compound; case; method; remark; result
missing O atom near the interface of amorphous Al2O3 with amorphous InGa3Zn2O8; in the amorphous InGa3Zn2O8, 4.9 Å away from interface 1; r2SCAN; "one site in one model; one charge is only metastable; the glass itself may hold the carrier; the same calculation in HSE06 missed its lab check"; +1/0 CTL referenced to the VBM of amorphous InGa3Zn2O8 1.82 eV
Si(100)-(2×1):H with one H on each dimer atom; "etch step (*Si)SiF3 + H2O(g) → *SiH + SiF3(OH)(g) (H2O breaking the last Si-Si back bond; once the site has reacted with 2 HF), periodic surface cell, 1.18 nm² in area"; r²SCAN+rVV10; not checked against measurements; "adsorption energy E_ads prior to reaction, with negative values for exothermic adsorption -0.26 eV; ΔE (separated reactants → separated products) -1.13 eV; ΔE from separated reactants to adsorbed products, prior to desorption -1.51 eV; desorption energy (E_des) of the gas-phase product 0.37 eV"
the gas-phase abstraction RuCl2(CO)3 + H → RuCl(CO)3 + HCl; -; PW6B95-D3(BJ)//ωB97X-D3(BJ); the same calculation in ωB97M-V missed its lab check on activation energies; ΔH‡(298 K) relative to separated reactants on the doublet surface -94.8 kJ mol⁻¹
non-crystalline InGaZnO4; "O atom (bonded to 1 In, 1 Ga and 3 Zn; 3.21 Å from the defect) at an O vacancy holding two H (charge +2; as one H on metal and a hydroxyl; the missing O was bonded to 1 Ga and 3 Zn; nearest metals Zn at 1.8 Å, Zn at 1.9 Å, Zn at 2.7 Å, Ga at 3.1 Å and In at 3.4 Å)"; r2SCAN; "not checked against measurements; a learned potential made the glass; without the cell's charged background, about 0.2 eV higher per unit of positive charge; with the core hole its sign may differ"; "initial-state ΔBE(O 1s) vs. the O mean in the defect-free film 0.44 eV; initial-state chemical shift of the O 1s XPS binding energy from the same atom's defect-free value 0.22 eV"